## 2H-WSe2 (P63/mmc) with V on 2% of the W sites (3.2×10²⁰ cm⁻³), bulk layered crystal, periodic array of neutral dopants, at the undoped r2SCAN+rVV10 lattice, no spin-orbit coupling
TASK on r2SCAN+rVV10 geometries results
remark: not checked against measurements
energy of the conduction valley at 0.25 of the way from K to H relative to the band edge (undoped host): 0.186 eV
change on doping in the energy of the conduction valley at 0.25 of the way from K to H relative to the band edge: -0.007 eV
depth of the valence valley at K below the valence band edge (undoped host): 0.222 eV
change on doping in the depth of the valence valley at K below the valence band edge: -0.024 eV

## Se-site-doped 2H-MoSe₂ (P63/mmc) with an atomic ratio Br/(Se + Br) of 1.56% (5.0×10²⁰ cm⁻³), periodically doped bulk layered solid, neutral dopants, cell held at the pristine r2SCAN+rVV10 size and shape, no spin-orbit interaction
r2SCAN on r2SCAN+rVV10 geometries results
remark: not checked against measurements
energy of the conduction valley at 0.25 of the way from K to H relative to the band edge (undoped host): 0.179 eV
change on doping in the energy of the conduction valley at 0.25 of the way from K to H relative to the band edge: 0.083 eV
depth of the valence valley at K below the valence band edge (undoped host): 0.323 eV
change on doping in the depth of the valence valley at K below the valence band edge: -0.009 eV